Relaxed structures from a DFT study of Pd at the Σ9 (111)/(-1-15)[1-10] asymmetric tilt grain boundary in fcc Cu

They can include metastable forms and reference structures, such as a clean host or a free molecule. Learned potentials proposed many of the starting structures, and made any amorphous part.

A periodic cell (Cu215Pd), relaxed in r2SCAN with the first 36 atoms held:
216
Lattice="7.5851 0 0 0 13.1378 0 0 6.1468 25.0538" pbc="T T T"
Cu 1.896 10.55 0.314
Cu 4.425 10.55 0.314
Cu 6.953 10.55 0.314
Cu 0.632 3.901 0.611
Cu 3.16 3.901 0.611
Cu 5.689 3.901 0.611
Cu 0.632 8.397 0.719
Cu 3.16 8.397 0.719
Cu 5.689 8.397 0.719
Cu 0.632 12.744 0.746
Cu 3.16 12.744 0.746
Cu 5.689 12.744 0.746
Cu 1.896 1.789 0.836
Cu 4.425 1.789 0.836
Cu 6.953 1.789 0.836
Cu 1.896 6.117 0.781
Cu 4.425 6.117 0.781
Cu 6.953 6.117 0.781
Cu 0.632 15.671 23.063
Cu 3.16 15.671 23.063
Cu 5.689 15.671 23.063
Cu 1.896 9.427 23.231
Cu 4.425 9.427 23.231
Cu 6.953 9.427 23.231
Cu 0.632 18.055 23.549
Cu 3.16 18.055 23.549
Cu 5.689 18.055 23.549
Cu 0.632 11.553 23.761
Cu 3.16 11.553 23.761
Cu 5.689 11.553 23.761
Cu 0.632 7.413 23.896
Cu 3.16 7.413 23.896
Cu 5.689 7.413 23.896
Cu 1.896 13.727 23.872
Cu 4.425 13.727 23.872
Cu 6.953 13.727 23.872
Cu 0.636 9.896 2.623
Cu 3.164 9.896 2.623
Cu 5.693 9.896 2.623
Cu 1.899 12.026 2.744
Cu 4.428 12.026 2.744
Cu 6.956 12.026 2.744
Cu 0.636 1.075 2.838
Cu 3.164 1.075 2.838
Cu 5.692 1.075 2.838
Cu 1.902 3.287 2.791
Cu 4.43 3.288 2.79
Cu 6.958 3.288 2.791
Cu 0.636 5.438 2.804
Cu 3.164 5.438 2.804
Cu 5.693 5.438 2.804
Cu 1.9 7.662 2.76
Cu 4.429 7.662 2.759
Cu 6.957 7.662 2.759
Cu 1.905 9.145 4.745
Cu 4.434 9.145 4.744
Cu 6.962 9.145 4.744
Cu 0.641 6.931 4.814
Cu 3.17 6.931 4.814
Cu 5.698 6.931 4.813
Cu 0.64 11.31 4.787
Cu 3.169 11.31 4.787
Cu 5.697 11.31 4.787
Cu 0.641 2.552 4.869
Cu 3.17 2.552 4.869
Cu 5.698 2.552 4.869
Cu 1.905 4.73 4.878
Cu 4.433 4.73 4.878
Cu 6.962 4.73 4.878
Cu 1.905 13.494 4.852
Cu 4.433 13.495 4.852
Cu 6.961 13.494 4.852
Cu 0.642 8.406 6.826
Cu 3.171 8.406 6.826
Cu 5.699 8.406 6.826
Cu 1.906 10.582 6.848
Cu 4.434 10.581 6.849
Cu 6.962 10.581 6.848
Cu 1.907 1.822 6.932
Cu 4.435 1.821 6.933
Cu 6.963 1.821 6.933
Cu 1.905 6.205 6.886
Cu 4.434 6.206 6.886
Cu 6.962 6.206 6.887
Cu 0.642 12.774 6.875
Cu 3.171 12.774 6.876
Cu 5.699 12.774 6.876
Cu 0.642 3.991 6.96
Cu 3.17 3.991 6.96
Cu 5.698 3.99 6.959
Cu 0.645 5.474 8.938
Cu 3.174 5.475 8.938
Cu 5.702 5.473 8.938
Cu 1.911 7.697 8.897
Cu 4.44 7.697 8.898
Cu 6.967 7.697 8.898
Cu 0.646 9.847 8.925
Cu 3.175 9.847 8.925
Cu 5.703 9.846 8.927
Cu 1.912 12.055 8.892
Cu 4.44 12.054 8.892
Cu 6.969 12.054 8.891
Cu 0.648 14.243 8.979
Cu 3.175 14.244 8.98
Cu 5.704 14.243 8.98
Cu 1.91 3.238 9.08
Cu 4.438 3.238 9.079
Cu 6.967 3.237 9.079
Cu 0.649 7.013 10.918
Cu 3.181 7.013 10.918
Cu 5.708 7.012 10.919
Cu 0.654 11.339 10.9
Cu 3.179 11.339 10.9
Cu 5.709 11.339 10.896
Cu 1.912 4.738 10.976
Cu 4.441 4.738 10.975
Cu 6.968 4.738 10.975
Cu 1.914 13.523 10.982
Cu 4.442 13.525 10.979
Cu 6.972 13.525 10.978
Cu 1.919 9.221 11.09
Cu 4.447 9.226 11.099
Cu 6.976 9.226 11.099
Cu 0.649 15.728 11.392
Cu 3.177 15.728 11.392
Cu 5.705 15.729 11.393
Cu 0.636 5.54 12.875
Cu 3.173 5.54 12.875
Cu 5.697 5.543 12.879
Cu 1.913 11.872 12.904
Cu 4.442 11.872 12.89
Cu 6.97 11.871 12.891
Cu 1.905 7.696 12.985
Cu 4.437 7.711 12.995
Cu 6.958 7.711 12.996
Cu 1.917 14.393 13.217
Cu 4.449 14.395 13.214
Cu 6.969 14.394 13.214
Cu 0.645 9.819 13.467
Cu 3.178 9.819 13.468
Cu 5.705 9.841 13.51
Cu 1.905 3.625 13.733
Cu 4.435 3.626 13.737
Cu 6.96 3.626 13.736
Cu 0.625 12.826 14.71
Cu 3.2 12.826 14.71
Cu 5.705 12.792 14.722
Cu 1.902 6.074 14.852
Cu 4.429 6.112 14.859
Cu 6.96 6.112 14.859
Cu 1.915 8.434 15.289
Cu 4.44 8.523 15.301
Cu 6.974 8.523 15.301
Cu 0.645 15.169 15.281
Cu 3.175 15.169 15.281
Cu 5.703 15.157 15.281
Pd 1.908 10.885 15.682
Cu 4.473 10.922 15.737
Cu 6.929 10.92 15.737
Cu 0.633 4.345 15.969
Cu 3.171 4.345 15.97
Cu 5.695 4.348 15.96
Cu 4.437 13.446 16.728
Cu 6.965 13.447 16.729
Cu 1.908 13.452 16.726
Cu 0.639 6.875 16.819
Cu 3.171 6.875 16.82
Cu 5.698 6.893 16.817
Cu 5.7 9.29 17.34
Cu 0.634 9.266 17.351
Cu 3.182 9.266 17.351
Cu 1.904 15.839 17.376
Cu 4.434 15.838 17.376
Cu 6.96 15.839 17.376
Cu 0.632 11.656 17.905
Cu 3.172 11.656 17.906
Cu 5.695 11.661 17.899
Cu 1.901 5.123 18.025
Cu 4.433 5.126 18.023
Cu 6.955 5.126 18.023
Cu 0.64 14.164 18.773
Cu 3.17 14.164 18.773
Cu 5.698 14.164 18.774
Cu 1.905 7.617 18.871
Cu 4.434 7.621 18.87
Cu 6.961 7.621 18.869
Cu 1.902 9.991 19.414
Cu 4.431 9.992 19.419
Cu 6.957 9.992 19.419
Cu 0.636 16.589 19.421
Cu 3.167 16.589 19.421
Cu 5.694 16.588 19.423
Cu 1.9 12.39 19.944
Cu 4.428 12.391 19.944
Cu 6.957 12.391 19.944
Cu 0.634 5.847 20.062
Cu 3.165 5.847 20.062
Cu 5.692 5.849 20.063
Cu 1.902 14.95 20.836
Cu 4.431 14.95 20.838
Cu 6.959 14.95 20.838
Cu 0.637 8.38 21.01
Cu 3.165 8.38 21.011
Cu 5.694 8.38 21.014
Cu 0.632 10.766 21.452
Cu 3.159 10.766 21.452
Cu 5.688 10.767 21.454
Cu 1.898 17.282 21.508
Cu 4.426 17.281 21.509
Cu 6.954 17.282 21.509
Cu 0.637 13.166 21.898
Cu 3.165 13.167 21.898
Cu 5.694 13.166 21.898
Cu 1.897 6.533 22.048
Cu 4.425 6.533 22.049
Cu 6.954 6.533 22.049

A periodic cell (Cu215Pd), relaxed in r2SCAN with the first 36 atoms held:
216
Lattice="7.5851 0 0 0 13.1378 0 0 6.1468 25.0538" pbc="T T T"
Cu 1.896 10.55 0.314
Cu 4.425 10.55 0.314
Cu 6.953 10.55 0.314
Cu 0.632 3.901 0.611
Cu 3.16 3.901 0.611
Cu 5.689 3.901 0.611
Cu 0.632 8.397 0.719
Cu 3.16 8.397 0.719
Cu 5.689 8.397 0.719
Cu 0.632 12.744 0.746
Cu 3.16 12.744 0.746
Cu 5.689 12.744 0.746
Cu 1.896 1.789 0.836
Cu 4.425 1.789 0.836
Cu 6.953 1.789 0.836
Cu 1.896 6.117 0.781
Cu 4.425 6.117 0.781
Cu 6.953 6.117 0.781
Cu 0.632 15.671 23.063
Cu 3.16 15.671 23.063
Cu 5.689 15.671 23.063
Cu 1.896 9.427 23.231
Cu 4.425 9.427 23.231
Cu 6.953 9.427 23.231
Cu 0.632 18.055 23.549
Cu 3.16 18.055 23.549
Cu 5.689 18.055 23.549
Cu 0.632 11.553 23.761
Cu 3.16 11.553 23.761
Cu 5.689 11.553 23.761
Cu 0.632 7.413 23.896
Cu 3.16 7.413 23.896
Cu 5.689 7.413 23.896
Cu 1.896 13.727 23.872
Cu 4.425 13.727 23.872
Cu 6.953 13.727 23.872
Cu 0.635 9.892 2.624
Cu 3.164 9.892 2.624
Cu 5.692 9.893 2.625
Cu 1.899 12.023 2.738
Cu 4.428 12.024 2.74
Cu 6.956 12.024 2.74
Cu 0.635 1.077 2.831
Cu 3.164 1.077 2.831
Cu 5.692 1.078 2.832
Cu 1.901 3.291 2.789
Cu 4.43 3.291 2.788
Cu 6.957 3.291 2.789
Cu 0.636 5.439 2.807
Cu 3.164 5.439 2.807
Cu 5.692 5.439 2.809
Cu 1.9 7.659 2.762
Cu 4.427 7.66 2.762
Cu 6.957 7.66 2.762
Cu 1.904 9.139 4.749
Cu 4.432 9.14 4.749
Cu 6.961 9.139 4.749
Cu 0.64 6.93 4.822
Cu 3.168 6.93 4.822
Cu 5.697 6.931 4.819
Cu 0.639 11.303 4.778
Cu 3.168 11.304 4.778
Cu 5.696 11.307 4.782
Cu 1.903 13.493 4.832
Cu 4.432 13.498 4.838
Cu 6.96 13.498 4.837
Cu 0.638 2.558 4.861
Cu 3.17 2.557 4.861
Cu 5.696 2.558 4.865
Cu 1.903 4.733 4.884
Cu 4.431 4.732 4.885
Cu 6.96 4.732 4.885
Cu 0.641 8.404 6.838
Cu 3.169 8.403 6.838
Cu 5.697 8.404 6.836
Cu 1.905 10.571 6.845
Cu 4.433 10.573 6.845
Cu 6.96 10.572 6.845
Cu 0.639 12.764 6.843
Cu 3.172 12.765 6.843
Cu 1.904 1.811 6.897
Cu 4.434 1.829 6.919
Cu 6.96 1.829 6.919
Cu 1.904 6.209 6.901
Cu 4.434 6.211 6.896
Cu 6.959 6.211 6.896
Cu 5.698 12.774 6.851
Cu 0.632 4 6.964
Cu 3.174 4 6.964
Cu 5.695 3.996 6.971
Cu 1.909 7.711 8.919
Cu 4.439 7.709 8.916
Cu 6.964 7.709 8.916
Cu 3.173 9.85 8.94
Cu 5.701 9.849 8.939
Cu 0.644 9.85 8.94
Cu 1.91 12.053 8.858
Cu 4.443 12.051 8.86
Cu 6.963 12.051 8.86
Cu 0.621 14.192 8.932
Cu 3.197 14.193 8.933
Cu 0.633 5.512 8.959
Cu 3.184 5.511 8.959
Cu 5.701 5.488 8.956
Cu 5.701 14.23 8.951
Cu 4.473 3.229 9.111
Cu 6.929 3.229 9.11
Pd 1.908 3.217 9.156
Cu 5.705 7.06 10.948
Cu 0.65 11.405 10.858
Cu 3.177 11.404 10.858
Cu 5.707 11.401 10.861
Cu 1.91 4.835 11.037
Cu 4.438 4.777 10.992
Cu 6.968 4.777 10.991
Cu 0.643 7.072 10.954
Cu 3.181 7.072 10.954
Cu 1.91 13.606 10.957
Cu 4.438 13.59 10.971
Cu 6.969 13.59 10.97
Cu 1.916 9.292 11.145
Cu 4.446 9.292 11.145
Cu 6.973 9.292 11.145
Cu 0.642 15.793 11.516
Cu 3.179 15.793 11.516
Cu 5.703 15.777 11.465
Cu 1.911 11.883 12.85
Cu 0.63 5.576 12.917
Cu 3.179 5.577 12.917
Cu 5.697 5.566 12.901
Cu 4.439 11.878 12.855
Cu 6.969 11.878 12.854
Cu 1.903 7.752 13.029
Cu 4.435 7.755 13.03
Cu 6.956 7.755 13.03
Cu 1.915 14.367 13.243
Cu 4.446 14.367 13.243
Cu 6.97 14.366 13.243
Cu 0.647 9.883 13.589
Cu 3.173 9.883 13.588
Cu 5.703 9.886 13.592
Cu 1.905 3.63 13.747
Cu 4.435 3.622 13.742
Cu 6.961 3.622 13.742
Cu 0.648 12.735 14.723
Cu 3.175 12.735 14.723
Cu 5.704 12.735 14.724
Cu 1.901 6.118 14.888
Cu 4.435 6.118 14.888
Cu 6.953 6.118 14.888
Cu 1.914 8.512 15.34
Cu 4.442 8.514 15.341
Cu 6.972 8.513 15.341
Cu 0.645 15.134 15.282
Cu 3.173 15.134 15.282
Cu 5.702 15.132 15.285
Cu 1.907 10.9 15.783
Cu 4.435 10.9 15.783
Cu 6.964 10.9 15.784
Cu 0.636 4.335 15.956
Cu 3.166 4.335 15.956
Cu 5.693 4.331 15.956
Cu 1.908 13.431 16.718
Cu 4.436 13.43 16.718
Cu 6.966 13.43 16.718
Cu 0.64 6.886 16.846
Cu 3.17 6.886 16.846
Cu 5.698 6.887 16.849
Cu 0.643 9.283 17.37
Cu 3.171 9.283 17.37
Cu 5.7 9.283 17.37
Cu 1.904 15.83 17.368
Cu 4.431 15.829 17.368
Cu 6.961 15.829 17.368
Cu 0.639 11.658 17.91
Cu 3.166 11.658 17.909
Cu 5.695 11.658 17.909
Cu 1.9 5.116 18.019
Cu 4.429 5.115 18.018
Cu 6.957 5.116 18.019
Cu 0.641 14.159 18.766
Cu 3.168 14.159 18.765
Cu 5.697 14.159 18.765
Cu 1.904 7.621 18.891
Cu 4.433 7.622 18.892
Cu 6.962 7.622 18.892
Cu 1.901 9.995 19.433
Cu 4.429 9.996 19.432
Cu 6.958 9.996 19.432
Cu 0.637 16.582 19.416
Cu 3.165 16.582 19.416
Cu 5.694 16.582 19.415
Cu 1.9 12.394 19.949
Cu 4.428 12.395 19.948
Cu 6.957 12.395 19.949
Cu 0.634 5.839 20.06
Cu 3.163 5.839 20.06
Cu 5.691 5.839 20.06
Cu 1.902 14.947 20.832
Cu 4.431 14.947 20.832
Cu 6.959 14.947 20.832
Cu 0.637 8.383 21.027
Cu 3.165 8.383 21.027
Cu 5.693 8.383 21.027
Cu 0.631 10.771 21.459
Cu 3.159 10.771 21.459
Cu 5.688 10.771 21.458
Cu 1.897 17.277 21.507
Cu 4.425 17.277 21.506
Cu 6.953 17.277 21.506
Cu 0.637 13.17 21.901
Cu 3.165 13.17 21.901
Cu 5.694 13.17 21.901
Cu 1.897 6.529 22.047
Cu 4.425 6.528 22.048
Cu 6.953 6.528 22.048

A periodic cell (Cu215Pd), relaxed in r2SCAN with the first 36 atoms held:
216
Lattice="7.5851 0 0 0 13.1378 0 0 6.1468 25.0538" pbc="T T T"
Cu 1.896 10.55 0.314
Cu 4.425 10.55 0.314
Cu 6.953 10.55 0.314
Cu 0.632 3.901 0.611
Cu 3.16 3.901 0.611
Cu 5.689 3.901 0.611
Cu 0.632 8.397 0.719
Cu 3.16 8.397 0.719
Cu 5.689 8.397 0.719
Cu 0.632 12.744 0.746
Cu 3.16 12.744 0.746
Cu 5.689 12.744 0.746
Cu 1.896 1.789 0.836
Cu 4.425 1.789 0.836
Cu 6.953 1.789 0.836
Cu 1.896 6.117 0.781
Cu 4.425 6.117 0.781
Cu 6.953 6.117 0.781
Cu 0.632 15.671 23.063
Cu 3.16 15.671 23.063
Cu 5.689 15.671 23.063
Cu 1.896 9.427 23.231
Cu 4.425 9.427 23.231
Cu 6.953 9.427 23.231
Cu 0.632 18.055 23.549
Cu 3.16 18.055 23.549
Cu 5.689 18.055 23.549
Cu 0.632 11.553 23.761
Cu 3.16 11.553 23.761
Cu 5.689 11.553 23.761
Cu 0.632 7.413 23.896
Cu 3.16 7.413 23.896
Cu 5.689 7.413 23.896
Cu 1.896 13.727 23.872
Cu 4.425 13.727 23.872
Cu 6.953 13.727 23.872
Cu 0.636 9.9 2.622
Cu 3.164 9.901 2.621
Cu 5.692 9.901 2.621
Cu 1.899 12.031 2.741
Cu 4.428 12.031 2.742
Cu 6.956 12.031 2.741
Cu 0.636 1.083 2.832
Cu 3.164 1.083 2.832
Cu 5.692 1.083 2.832
Cu 1.901 3.295 2.787
Cu 4.43 3.296 2.788
Cu 6.958 3.295 2.787
Cu 0.636 5.445 2.805
Cu 3.164 5.445 2.805
Cu 5.692 5.445 2.805
Cu 1.9 7.667 2.759
Cu 4.428 7.668 2.759
Cu 6.957 7.667 2.759
Cu 1.905 9.152 4.745
Cu 4.433 9.153 4.745
Cu 6.961 9.152 4.745
Cu 0.64 6.941 4.814
Cu 3.168 6.943 4.814
Cu 5.698 6.943 4.814
Cu 0.64 11.317 4.781
Cu 3.168 11.318 4.781
Cu 5.697 11.318 4.781
Cu 1.904 13.506 4.838
Cu 4.432 13.508 4.84
Cu 6.961 13.506 4.838
Cu 0.641 2.565 4.862
Cu 3.169 2.565 4.862
Cu 5.697 2.565 4.862
Cu 1.904 4.741 4.878
Cu 4.432 4.742 4.878
Cu 6.96 4.741 4.879
Cu 0.641 8.418 6.829
Cu 3.171 8.42 6.831
Cu 5.696 8.419 6.832
Cu 1.905 10.591 6.844
Cu 4.433 10.593 6.843
Cu 6.961 10.591 6.844
Cu 1.906 1.838 6.918
Cu 4.434 1.842 6.923
Cu 6.962 1.838 6.918
Cu 1.905 6.223 6.885
Cu 4.433 6.225 6.883
Cu 6.961 6.222 6.886
Cu 0.642 12.79 6.851
Cu 3.17 12.791 6.852
Cu 5.699 12.791 6.852
Cu 0.64 4.007 6.959
Cu 3.17 4.007 6.96
Cu 5.695 4.007 6.96
Cu 0.646 5.503 8.935
Cu 3.18 5.503 8.931
Cu 5.695 5.503 8.931
Cu 1.916 7.718 8.905
Cu 4.439 7.717 8.918
Cu 6.962 7.718 8.905
Cu 0.646 9.859 8.929
Cu 3.176 9.863 8.928
Cu 5.701 9.863 8.929
Cu 1.912 12.081 8.857
Cu 4.44 12.082 8.857
Cu 6.968 12.081 8.857
Cu 0.646 14.261 8.956
Cu 3.175 14.264 8.959
Cu 5.702 14.264 8.959
Cu 1.91 3.248 9.069
Cu 6.966 3.248 9.069
Cu 4.438 3.256 9.094
Cu 0.652 11.39 10.845
Cu 3.183 11.39 10.847
Cu 5.707 11.39 10.847
Cu 1.943 4.763 10.927
Cu 6.938 4.763 10.925
Cu 0.652 7.092 10.917
Cu 4.44 4.772 10.976
Cu 3.179 7.05 10.951
Cu 5.71 7.05 10.951
Cu 1.912 13.57 10.959
Cu 4.442 13.57 10.962
Cu 6.971 13.571 10.959
Cu 1.923 9.286 11.136
Cu 4.448 9.276 11.142
Cu 6.973 9.286 11.135
Cu 0.648 15.768 11.442
Cu 3.176 15.756 11.436
Cu 5.705 15.757 11.437
Cu 1.913 11.852 12.84
Cu 4.441 11.863 12.841
Cu 6.971 11.853 12.84
Pd 0.639 5.523 12.902
Cu 3.193 5.538 12.907
Cu 5.673 5.538 12.906
Cu 4.435 7.74 13.033
Cu 1.924 7.77 13.035
Cu 6.945 7.772 13.035
Cu 1.918 14.332 13.227
Cu 6.973 14.332 13.227
Cu 4.445 14.353 13.229
Cu 0.648 9.881 13.621
Cu 3.179 9.879 13.613
Cu 5.701 9.88 13.614
Cu 4.432 3.591 13.748
Cu 1.936 3.55 13.768
Cu 6.928 3.549 13.768
Cu 0.649 12.708 14.714
Cu 3.179 12.706 14.715
Cu 5.705 12.706 14.714
Cu 1.937 6.133 14.927
Cu 4.429 6.104 14.9
Cu 6.92 6.133 14.926
Cu 0.645 15.102 15.282
Cu 3.178 15.096 15.286
Cu 5.698 15.095 15.286
Cu 1.914 8.515 15.359
Cu 4.442 8.499 15.353
Cu 6.971 8.515 15.359
Cu 1.909 10.895 15.806
Cu 4.437 10.886 15.802
Cu 6.965 10.895 15.806
Cu 0.636 4.326 15.931
Cu 3.166 4.307 15.954
Cu 5.69 4.307 15.953
Cu 1.908 13.409 16.715
Cu 4.437 13.406 16.717
Cu 6.966 13.409 16.715
Cu 0.64 6.883 16.86
Cu 3.175 6.883 16.872
Cu 5.69 6.884 16.873
Cu 0.644 9.276 17.387
Cu 3.174 9.275 17.387
Cu 5.699 9.275 17.386
Cu 1.9 15.816 17.36
Cu 4.431 15.81 17.367
Cu 6.963 15.816 17.36
Cu 3.167 11.649 17.923
Cu 5.697 11.649 17.923
Cu 0.639 11.65 17.924
Cu 1.898 5.101 18.01
Cu 4.428 5.098 18.017
Cu 6.957 5.101 18.01
Cu 0.64 14.149 18.762
Cu 3.167 14.149 18.761
Cu 5.699 14.149 18.761
Cu 1.903 7.616 18.907
Cu 4.432 7.618 18.914
Cu 6.962 7.616 18.907
Cu 1.902 9.99 19.444
Cu 4.431 9.992 19.444
Cu 6.959 9.99 19.444
Cu 0.636 16.572 19.411
Cu 3.163 16.572 19.412
Cu 5.694 16.572 19.412
Cu 1.901 12.392 19.956
Cu 4.429 12.393 19.954
Cu 6.957 12.392 19.956
Cu 0.634 5.826 20.058
Cu 3.161 5.827 20.058
Cu 5.692 5.826 20.058
Cu 1.902 14.942 20.829
Cu 4.43 14.942 20.829
Cu 6.959 14.942 20.829
Cu 0.637 8.381 21.039
Cu 3.165 8.382 21.04
Cu 5.694 8.382 21.04
Cu 0.632 10.771 21.463
Cu 3.161 10.771 21.463
Cu 5.688 10.771 21.463
Cu 1.896 17.271 21.505
Cu 4.425 17.271 21.505
Cu 6.953 17.271 21.505
Cu 0.637 13.17 21.904
Cu 3.166 13.17 21.903
Cu 5.694 13.17 21.903
Cu 1.897 6.522 22.046
Cu 4.425 6.523 22.046
Cu 6.953 6.522 22.046

A slab (Cu215Pd), relaxed in r2SCAN with the first 36 atoms held:
216
Lattice="7.5851 0 0 0 13.1378 0 0 0 36.36" pbc="T T F"
Cu 0.634 2.524 16.839
Cu 3.162 2.524 16.839
Cu 5.69 2.524 16.839
Cu 1.898 9.424 17.022
Cu 4.426 9.424 17.022
Cu 6.955 9.424 17.022
Cu 0.634 4.901 17.358
Cu 3.162 4.901 17.358
Cu 5.69 4.901 17.358
Cu 0.634 11.555 17.568
Cu 3.162 11.555 17.568
Cu 5.69 11.555 17.568
Cu 1.898 0.599 17.704
Cu 4.426 0.599 17.704
Cu 6.955 0.599 17.704
Cu 0.634 7.413 17.713
Cu 3.162 7.413 17.713
Cu 5.69 7.413 17.713
Cu 1.898 3.541 19.184
Cu 4.426 3.541 19.184
Cu 6.955 3.541 19.184
Cu 0.634 10.026 19.457
Cu 3.162 10.026 19.457
Cu 5.69 10.026 19.457
Cu 0.634 1.389 19.61
Cu 3.162 1.389 19.61
Cu 5.69 1.389 19.61
Cu 0.634 5.734 19.612
Cu 3.162 5.734 19.612
Cu 5.69 5.734 19.612
Cu 1.898 12.249 19.642
Cu 4.426 12.249 19.642
Cu 6.955 12.249 19.642
Cu 1.898 7.91 19.709
Cu 4.426 7.91 19.709
Cu 6.955 7.91 19.709
Cu 0.636 5.792 6.505
Cu 3.194 5.792 6.505
Cu 5.708 5.766 6.521
Cu 1.916 11.88 6.493
Cu 4.444 11.908 6.493
Cu 6.973 11.908 6.493
Cu 1.914 7.965 6.798
Cu 4.446 7.963 6.802
Cu 6.968 7.964 6.801
Cu 1.919 1.19 7.027
Cu 4.446 1.259 7.045
Cu 6.977 1.259 7.045
Pd 1.913 3.749 7.496
Cu 4.477 3.788 7.602
Cu 6.934 3.788 7.602
Cu 0.65 10.062 7.584
Cu 3.185 10.061 7.584
Cu 5.709 10.071 7.583
Cu 0.649 12.69 8.399
Cu 3.182 12.69 8.399
Cu 5.709 12.709 8.395
Cu 1.913 6.188 8.537
Cu 4.441 6.174 8.537
Cu 6.971 6.174 8.537
Cu 0.643 2.025 9.022
Cu 3.186 2.026 9.021
Cu 5.707 2.055 9.012
Cu 1.918 8.562 9.157
Cu 4.447 8.56 9.157
Cu 6.974 8.56 9.157
Cu 1.914 10.963 9.698
Cu 4.445 10.966 9.698
Cu 6.969 10.966 9.697
Cu 0.647 4.417 9.76
Cu 3.175 4.417 9.76
Cu 5.704 4.426 9.773
Cu 1.913 0.301 10.433
Cu 4.443 0.305 10.433
Cu 6.968 0.305 10.433
Cu 0.649 6.887 10.572
Cu 3.178 6.887 10.571
Cu 5.706 6.888 10.571
Cu 1.909 2.713 11.114
Cu 4.437 2.716 11.115
Cu 6.966 2.716 11.115
Cu 0.647 9.297 11.188
Cu 3.177 9.297 11.187
Cu 5.704 9.297 11.189
Cu 1.908 5.145 11.825
Cu 4.433 5.146 11.826
Cu 6.968 5.147 11.826
Cu 0.643 11.706 11.759
Cu 3.172 11.706 11.759
Cu 5.7 11.707 11.76
Cu 0.643 1.032 12.51
Cu 3.171 1.032 12.51
Cu 5.699 1.033 12.513
Cu 1.908 7.62 12.655
Cu 4.437 7.619 12.657
Cu 6.964 7.62 12.656
Cu 0.641 3.452 13.184
Cu 3.169 3.452 13.184
Cu 5.698 3.453 13.185
Cu 1.905 10.011 13.235
Cu 4.433 10.009 13.237
Cu 6.961 10.01 13.237
Cu 1.902 12.434 13.777
Cu 4.43 12.433 13.777
Cu 6.959 12.434 13.777
Cu 0.64 5.854 13.869
Cu 3.167 5.854 13.869
Cu 5.696 5.853 13.867
Cu 1.903 1.812 14.596
Cu 4.432 1.812 14.595
Cu 6.96 1.812 14.595
Cu 0.639 8.384 14.808
Cu 3.168 8.383 14.807
Cu 5.697 8.385 14.81
Cu 1.901 4.141 15.294
Cu 4.429 4.142 15.294
Cu 6.958 4.142 15.294
Cu 0.633 10.785 15.259
Cu 3.161 10.785 15.259
Cu 5.689 10.786 15.259
Cu 0.637 0.059 15.727
Cu 3.166 0.059 15.727
Cu 5.694 0.06 15.728
Cu 1.9 6.534 15.861
Cu 4.429 6.533 15.86
Cu 6.957 6.533 15.86
Cu 0.64 2.891 21.511
Cu 3.168 2.891 21.511
Cu 5.697 2.891 21.511
Cu 1.904 0.658 21.645
Cu 4.432 0.658 21.645
Cu 6.961 0.658 21.645
Cu 1.903 5.021 21.62
Cu 4.432 5.021 21.62
Cu 6.96 5.021 21.62
Cu 1.905 9.425 21.643
Cu 4.433 9.425 21.642
Cu 6.962 9.425 21.642
Cu 0.639 7.206 21.716
Cu 3.168 7.206 21.716
Cu 5.696 7.206 21.716
Cu 0.64 11.578 21.663
Cu 3.168 11.578 21.663
Cu 5.697 11.578 21.662
Cu 1.913 2.144 23.637
Cu 4.441 2.144 23.637
Cu 6.97 2.144 23.637
Cu 0.647 4.31 23.671
Cu 3.176 4.31 23.671
Cu 5.704 4.31 23.671
Cu 1.911 6.488 23.738
Cu 4.439 6.488 23.738
Cu 6.967 6.488 23.738
Cu 0.648 8.693 23.722
Cu 3.176 8.693 23.723
Cu 5.705 8.693 23.722
Cu 1.911 10.878 23.722
Cu 4.44 10.878 23.722
Cu 6.968 10.878 23.722
Cu 0.647 13.073 23.698
Cu 3.176 13.073 23.698
Cu 5.704 13.073 23.698
Cu 0.647 1.406 25.727
Cu 3.175 1.406 25.727
Cu 5.704 1.406 25.727
Cu 1.911 3.588 25.738
Cu 4.439 3.588 25.738
Cu 6.968 3.588 25.738
Cu 0.647 5.766 25.781
Cu 3.175 5.766 25.781
Cu 5.704 5.766 25.782
Cu 1.911 7.961 25.786
Cu 4.44 7.961 25.786
Cu 6.968 7.961 25.786
Cu 0.646 10.153 25.783
Cu 3.175 10.153 25.783
Cu 5.703 10.153 25.783
Cu 1.91 12.348 25.767
Cu 4.439 12.348 25.767
Cu 6.967 12.348 25.767
Cu 1.921 0.681 27.8
Cu 4.449 0.681 27.8
Cu 6.978 0.681 27.8
Cu 0.655 2.865 27.799
Cu 3.184 2.865 27.799
Cu 5.712 2.865 27.799
Cu 1.92 5.047 27.828
Cu 4.448 5.047 27.828
Cu 6.977 5.047 27.828
Cu 0.656 7.238 27.841
Cu 3.185 7.238 27.841
Cu 5.713 7.238 27.841
Cu 1.92 9.429 27.84
Cu 4.448 9.43 27.84
Cu 6.976 9.43 27.84
Cu 0.656 11.622 27.827
Cu 3.184 11.623 27.827
Cu 5.713 11.622 27.826
Cu 1.924 2.138 29.845
Cu 4.453 2.138 29.845
Cu 6.981 2.138 29.845
Cu 0.66 4.32 29.863
Cu 3.188 4.32 29.863
Cu 5.716 4.32 29.863
Cu 1.925 6.51 29.879
Cu 4.453 6.51 29.879
Cu 6.981 6.51 29.879
Cu 0.66 8.703 29.882
Cu 3.188 8.703 29.882
Cu 5.716 8.703 29.882
Cu 1.924 10.897 29.872
Cu 4.452 10.898 29.872
Cu 6.981 10.897 29.872
Cu 0.661 13.091 29.851
Cu 3.189 13.091 29.851
Cu 5.717 13.091 29.851
